Simulation summary

InPt7 in Fm-3m, point defect Ga_In, substituted fraction x = 1/8 by HSE06 hybrid DFT → near-Fermi-level density of states (DOS, window half-width ≈ 0.4 eV) 0.918 states/eV per atom
AsBaGePd2 in I4/mmm, neutral point defect V_Pd (5-fold site), 30 atoms/cell by r2SCAN-L → near-Fermi-level density of states (DOS, window half-width ≈ 0.4 eV) 0.439 states/eV per atom
Ru7IrSi8 in Fmmm, neutral Ru vacancy (site 2 of 3), 32-atom cell by DFT (PBEsol) (remark: doubtful) → near-Fermi-level density of states (DOS, window half-width ≈ 0.4 eV) 0.196 states/eV per atom
Fe11Si5 in Pm-3m, point defect Cu_Fe (next to 3 Fe and 5 Si), substituted fraction x = 1/22 by DFT (PBEsol) → near-Fermi-level density of states (DOS, window half-width ≈ 0.4 eV) 0.737 states/eV per atom, spin polarization ratio near the Fermi energy 23.31 %, total spin moment per cell 26.44 μB, highest spin magnetic moment among all atomic sites 2.604 μB
Fe2Pt3Ni3 in I4122, neutral Fe-on-Pt antisite (next to 4 Fe, 4 Ni and 4 Pt), 32-atom cell by DFT (PBEsol) → near-Fermi-level density of states (DOS, window half-width ≈ 0.4 eV) 0.910 states/eV per atom, spin polarization ratio near the Fermi energy -50.19 %, total spin moment per cell 39.66 μB, highest spin magnetic moment among all atomic sites 3.081 μB
Au4Mg4Sr3 in Immm, point defect Ni_Au (9-fold site), substituted fraction x = 1/12 by r2SCAN meta-GGA → near-Fermi-level density of states (DOS, window half-width ≈ 0.4 eV) 0.465 states/eV per atom
Ge5SiSn2 in Pm, point defect As_Sn (next to 2 Ge and 2 Si), 25% As substitution by DFT (PBEsol) → near-Fermi-level density of states (DOS, window half-width ≈ 0.4 eV) 0.222 states/eV per atom
CrMoN4Nb2 in C2/m by BEEF-vdW → near-Fermi-level density of states (DOS, window half-width ≈ 0.4 eV) 0.274 states/eV per atom, highest spin magnetic moment among all atomic sites 2.348 μB